Simulation summary

Formula & Space group & System & Functional & Remark & Result \\
\hline
ThNiSi(110) slab & No. 109 & film 5.7 angstroms in thickness & r2SCAN & - & electronic density of states near the Fermi level (within about 0.2 eV) 0.858 states/eV per atom \\
Ca5PdAu4(110) slab & No. 123 & film 5.0 angstroms in thickness & PBEsol & - & electronic density of states near the Fermi level (within about 0.2 eV) 0.623 states/eV per atom \\
Sc2PBi & P63/mmc & (11-20) surface, 9.4 Å film & r²SCAN+SOC & - & electronic density of states near the Fermi level (within about 0.2 eV) 0.576 states/eV per atom \\
Ti3Mo & Imma & (110) surface, 4.5 Å film & PBEsol & - & electronic density of states near the Fermi level (within about 0.2 eV) 1.421 states/eV per atom \\
ZrNb2C2 & No. 71 & - & r²SCAN+SOC & - & electronic density of states near the Fermi level (within about 0.2 eV) 0.298 states/eV per atom \\
BaMnFeP2 & - & (100) film, about 8 Å thick, with V for the outermost Mn & HSE06 & - & electronic density of states near the Fermi level (within about 0.2 eV) 0.302 states/eV per atom; spin polarization near the Fermi level 26.71 %; largest on-site spin moment 3.358 μB \\
BaBi3 & No. 221 & - & vdW-DF3-opt2 & - & electronic density of states near the Fermi level (within about 0.2 eV) 0.588 states/eV per atom \\
AuSn4 & - & film, in (010) orientation,, about 12 Å thick, with antimony in place of the outermost tin & PBEsol & doubtful & electronic density of states near the Fermi level (within about 0.2 eV) 0.673 states/eV per atom \\
La5Se4S & I4/mmm & (100) surface, 8.5 Å film & TASK & doubtful & electronic density of states near the Fermi level (within about 0.2 eV) 0.483 states/eV per atom \\
Mg2RhAu & No. 225 & - & LDA & - & electronic density of states near the Fermi level (within about 0.2 eV) 0.491 states/eV per atom; mean Fermi velocity ⟨v_F⟩ 5.996 10⁵ m/s \\
MgPtIn4(100) slab & No. 140 & film 6.9 angstroms in thickness & vdW-DF2 & doubtful & electronic density of states near the Fermi level (within about 0.2 eV) 0.453 states/eV per atom \\
Mg4Y3Cu2 & No. 12 & - & MS1 & doubtful & electronic density of states near the Fermi level (within about 0.2 eV) 0.639 states/eV per atom \\
LaYNi4Sn2(11-20) slab & No. 187 & film 4.3 angstroms in thickness & vdW-DF & - & electronic density of states near the Fermi level (within about 0.2 eV) 0.602 states/eV per atom \\
Zr4GaSi(101) slab & No. 124 & film 8.3 angstroms in thickness & HSE06 & - & electronic density of states near the Fermi level (within about 0.2 eV) 0.675 states/eV per atom \\
Ti3V2C5 & C2/m & (010) surface, 6.3 Å film & r²SCAN+rVV10 & - & electronic density of states near the Fermi level (within about 0.2 eV) 0.291 states/eV per atom \\
Ti4Co3(0001) slab & No. 176 & film 8.4 angstroms in thickness & r2SCAN & - & electronic density of states near the Fermi level (within about 0.2 eV) 1.029 states/eV per atom \\
V2Pd5(001) slab & No. 15 & film 3.5 angstroms in thickness & TASK & - & electronic density of states near the Fermi level (within about 0.2 eV) 0.741 states/eV per atom; spin polarization near the Fermi level 79.37 %; largest on-site spin moment 2.550 μB \\
WCr2 & - & (001) film, about 13 Å thick, with Mo for the outermost Cr & r2SCAN & - & electronic density of states near the Fermi level (within about 0.2 eV) 0.726 states/eV per atom \\
Ti5O2 & C2/c & (001) surface, 5.4 Å film & r²SCAN+rVV10 & - & electronic density of states near the Fermi level (within about 0.2 eV) 0.855 states/eV per atom \\
Ba3Pd7In2 & - & (100) film, about 14 Å thick (on the ordered crystal's own axes), with Al for the outermost In & r2SCAN & doubtful: a label or description may not fit the structure that was computed & electronic density of states near the Fermi level (within about 0.2 eV) 0.439 states/eV per atom \\
Y5GeTe4 & - & film, in (001) orientation,, roughly 9 angstroms thick & HSE06 & - & electronic density of states near the Fermi level (within about 0.2 eV) 0.376 states/eV per atom \\
Ti6RuFe & - & film, in (100) orientation,, ~11 Å slab cut parallel to {110} of the tetragonal parent structure, with Ni occupying the outermost Fe sites & PBEsol & - & electronic density of states near the Fermi level (within about 0.2 eV) 1.161 states/eV per atom \\
Pd7SnP2(110) slab & No. 69 & film 5.9 angstroms in thickness & PBEsol & - & electronic density of states near the Fermi level (within about 0.2 eV) 0.459 states/eV per atom \\
L12 TmAl3(111) slab & - & film 4.8 angstroms in thickness & r2SCAN & - & electronic density of states near the Fermi level (within about 0.2 eV) 1.865 states/eV per atom; spin polarization near the Fermi level -54.45 %; largest on-site spin moment 1.493 μB \\